DFT results

[HISS] As dangling bond (backed by three Ga) with added OH near the interface of HfO2 on GaAs(110), 1.1 Å into the GaAs from interface 2, the lower (110) face of GaAs against HfO2 (remark: one site in one model; the site was built around H, so may be tight; a lower structure may be missing; the passivant doesn't stay bonded at the defect; the defect moves or rebonds away from this site; its depth differs with its charge; not checked against measurements): OH binding energy (positive = bound) vs. the free radical, charge state -1 before and after = 3.67 eV, ΔEb (positive if bound) relative to a free OH radical for EF = E_VBM(GaAs) = 3.35 eV, Eb relative to an isolated OH radical (positive if bound), EF at midgap of GaAs = 4.00 eV, binding energy relative to the gas-phase OH radical (positive when bound), Fermi energy at the CBM of GaAs = 4.81 eV